First-principles data

When the Ca(Sr) defect in ordered Ba₀.₅Sr₀.₅AgTeF (P4mm, No. 99) (1 in 4) is calculated with DFT-HSE06 (remark: doubtful: it includes the strain energy of another functional's geometry), the ΔE_sub is 0.44 eV. We ran PET-OMat-S (machine-learned potential) on the Mo(Rh) defect in L12 Rh₃Ta (1 in 24) and found that its ΔE_sub is 1.20 eV. When Rb substituting for Ba in BaPo (Fm-3m) (1 in 16) is calculated with DFT-r2SCAN, the ΔE_sub is 2.77 eV. When the Cu(Zn) defect (next to 4 Se) in ordered ZnS₀.₂₅Se₀.₇₅ (P-4m2, No. 115) (1 in 16) is calculated with r²SCAN+rVV10, the ΔE_sub is 1.70 eV. When the Ni(Co) defect in CoTi₃Zn₂ (P4/mmm, No. 123) (1 in 4) is calculated with revTPSS (remark: doubtful: it includes the strain energy of another functional's geometry), the ΔE_sub is 0.03 eV. When the Mo(Ta) defect in tantalum disilicide (P3₂12, No. 153) (1 in 9) is calculated with DFT-PBEsol, the ΔE_sub is 0.13 eV. We ran DFT (LDA) on Si substituting for Ge in Ti3Ir2Ge3 (P-62m) (1 in 9) (remark: doubtful: it includes the strain energy of another functional's geometry) and found that its ΔE_sub is -0.24 eV. When the Zr(Ti) defect in Mo₂Ti (I4/mmm, No. 139) (1 in 9) is calculated with DFT-HSE06 (remark: doubtful: it includes the strain energy of another functional's geometry), the ΔE_sub is 0.43 eV.